(112̄0)-oriented V₆CSb₂Te₂ surface [No. 166]
functional: GGA-PBEsol
specific surface energy: 1.18 J m-2

low cristobalite (SiO₂), (101) slab
functional: r²SCAN
specific surface energy: 1.19 J m-2
experimental value: SiO2 (amorphous): mean surface energy = 0.27 J/m² (surface enthalpy)

Si2N3H [P63/m], (11-20) surface
functional: r2SCAN+rVV10
specific surface energy: 2.41 J m-2

(110)-oriented mullite-type Bi₂Fe₄O₉ surface
functional: r2SCAN+U
specific surface energy: 0.95 J m-2

(105)-oriented Fe₅SiB₂ surface [No. 140]
functional: r²SCAN
specific surface energy: 2.51 J m-2

(102)-oriented TaPtCu surface [No. 62]
functional: r²SCAN
specific surface energy: 1.98 J m-2

(001)-oriented NaMn₃AlO₈ surface [No. 4]
functional: r²SCAN
specific surface energy: 0.95 J m-2

Zn2SnSb2Te [P3m1], (01-13) surface
functional: r2SCAN+rVV10
specific surface energy: 0.54 J m-2

(101̄0)-oriented Re₄FeAlB₂ surface [No. 187]
functional: r²SCAN
specific surface energy: 2.55 J m-2

(201̄)-oriented Ti₂BC surface [No. 12]
functional: r²SCAN
specific surface energy: 2.60 J m-2

(0001)-oriented rosiaite-type MnSb₂O₆ surface
functional: r²SCAN
remark: may be polar
specific surface energy: 1.65 J m-2

(100)-oriented skutterudite CoAs₃ surface, no spin
functional: r²SCAN
remark: may be polar
specific surface energy: 1.19 J m-2

(001)-oriented RhBi₂ surface [No. 14]
functional: r2SCAN+rVV10
specific surface energy: 0.98 J m-2

(110)-oriented Ti₃MnFe₂N surface [No. 227]
functional: r²SCAN
specific surface energy: 2.42 J m-2

(001)-oriented chalcopyrite CdSnSb₂ surface
functional: r2SCAN+rVV10
specific surface energy: 0.64 J m-2

(110)-oriented Ni₄Nb₂O₉ surface [No. 60]
functional: r2SCAN+U
specific surface energy: 1.22 J m-2

(111)-oriented Co₃Zn₃C surface [No. 227], no spin
functional: GGA-PBEsol
specific surface energy: 1.15 J m-2

Cu4Ti3O8 [R-3m], (11-23) surface
functional: r²SCAN
specific surface energy: 0.99 J m-2

BeB12N2 [R-3m], (10-17) surface
functional: r²SCAN
remark: may be polar
specific surface energy: 3.46 J m-2

AgCuZnGeTe4 [I-4], (110) surface
functional: r2SCAN+rVV10
specific surface energy: 0.49 J m-2

(310)-oriented KVH₃ surface [No. 221]
functional: r2SCAN+rVV10
specific surface energy: 0.96 J m-2

La3Mn2N6 [I4/mmm], (001) surface
functional: r²SCAN
specific surface energy: 0.85 J m-2

NaTcO(AsO4) [Pna21], (001) surface
functional: r²SCAN
specific surface energy: 0.68 J m-2

Li3Mg2Ni2RuO8 [Cmm2], (100) surface
functional: r²SCAN
specific surface energy: 1.70 J m-2